First-principles data

rev-vdW-DF2 gives Ir(211) with adsorbed CH3CH2C(O)CHCCHC a sum of net atomic Bader charges over the adsorbate of -0.72 e, an adsorbate-induced work function change, one adsorbate per 1.09 nm² of -1.09 eV and a highest adsorbate normal-mode frequency (harmonic approximation) of 3032 cm^-1.
rev-vdW-DF2 gives cyclo[C(CH2CH3)(SiI)CHCHCHCH] adsorbed on Ni/Si-terminated NiSi(111) a sum of net atomic Bader charges over the adsorbate of -1.74 e, an adsorbate-induced work function change, one adsorbate per 1.16 nm² of -0.42 eV and a highest adsorbate normal-mode frequency (harmonic approximation) of 3012 cm^-1.
rev-vdW-DF2 predicts that AlH(hfac) on Ru(0001) (hfac: hexafluoroacetylacetonate) has a sum of net atomic Bader charges over the adsorbate of -0.32 e, an adsorbate-induced work function change, one adsorbate per 1.59 nm² of -0.10 eV and a highest adsorbate normal-mode frequency (harmonic approximation) of 3050 cm^-1.
r2SCAN+rVV10 predicts that MeOH adsorbed on bare β-Mo2N(001) (coverage 0.69 per nm², intact) (remark: the surface is metastable, as it has a lower form) has an adsorbate charge state from Bader charge analysis (net charge, electron gain negative) of 0.00 e and an adsorption-induced work function change of -0.49 eV.
r2SCAN+rVV10 predicts that Hf(OMe)4 adsorbed on α-cristobalite SiO2(101) with 4.9 single silanols per nm² (coverage 0.61 per nm², intact) has an adsorbate charge state from Bader charge analysis (net charge, electron gain negative) of 0.07 e and a vacuum level shift ΔE_vac due to adsorption of -0.21 eV.
rev-vdW-DF2 gives CH3NH adsorbed on Al/Sc-terminated Al3Sc(111) a sum of net atomic Bader charges over the adsorbate of -0.83 e, an adsorbate-induced work function change, one adsorbate per 1.16 nm² of -0.35 eV and a highest adsorbate normal-mode frequency (harmonic approximation) of 3308 cm^-1.
rev-vdW-DF2 gives Mo(110) with adsorbed MoBr (remark: some starts fell apart, so it may be short-lived) a sum of net atomic Bader charges over the adsorbate of -0.38 e, an adsorbate-induced work function change, one adsorbate per 1.12 nm² of -0.18 eV and a highest adsorbate normal-mode frequency (harmonic approximation) of 227 cm^-1.
rev-vdW-DF2 gives atomic N adsorbed on Co/Si-terminated CoSi(100) precovered with 9.4 SiCl per nm² (1.17 nm² cell) a sum of net atomic Bader charges over the adsorbate of -1.87 e, a work function change upon adsorption, ΔΦ of -0.01 eV and a highest adsorbate normal-mode frequency (harmonic approximation) of 673 cm^-1.
r2SCAN+rVV10 gives HCl adsorbed at the bare (001) face of monoclinic WO3 (coverage 0.92 per nm², intact) an adsorbate charge state from Bader charge analysis (net charge, electron gain negative) of 0.04 e and a vacuum level shift ΔE_vac due to adsorption of -0.09 eV.
rev-vdW-DF2 gives Ta(NH3)I4(ads) on nitrogen-terminated ε-TaN(10-11) (remark: some starts fell apart, so it may be short-lived) a sum of net atomic Bader charges over the adsorbate of -0.28 e, an adsorbate-induced work function change, one adsorbate per 1.12 nm² of 0.30 eV and a highest adsorbate normal-mode frequency (harmonic approximation) of 3409 cm^-1.
r2SCAN+rVV10 predicts that atomic H adsorbed on bare monoclinic ZrO2(001) (coverage 0.93 per nm²) (remark: the surface is metastable, as it has a lower form) has an adsorbate charge state from Bader charge analysis (net charge, electron gain negative) of 0.57 e, a vacuum level shift ΔE_vac due to adsorption of -0.11 eV and an unsigned net spin moment of the adsorbate by Hirshfeld population analysis of 0.03 μB.
rev-vdW-DF2 predicts that atomic H adsorbed on Si-terminated C54-TiSi2(111) precovered with 7.3 Cl per nm² (1.36 nm² cell) (remark: the surface itself rearranges; the layer has a lower arrangement that the search missed; may include a further rebuilding of the surface) has a sum of net atomic Bader charges over the adsorbate of -0.62 e, a work function change upon adsorption, ΔΦ of 0.10 eV and a highest adsorbate normal-mode frequency (harmonic approximation) of 1472 cm^-1.